Computed values

compound	system	theory	remark	result
amorphous InGaZnO4 quenched at 270 K/ps	O atom (bonded to 1 In and 2 Ga; 3.70 Å from the defect) at an O vacancy (charge +2; the missing O was bonded to 3 In; nearest metals In at 2.3 Å, In at 2.5 Å, In at 2.7 Å, In at 3.2 Å and Ga at 3.5 Å)	LAK on r2SCAN geometries	such values missed their lab check; a learned potential made the glass	quadrupole coupling C_Q of ¹⁷O 4.63 MHz
gaseous MoFCl⁺	quartet, cation of: chlorofluoromolybdenum	ωB97X-D3(BJ)	-	zero-point energy 0.087 eV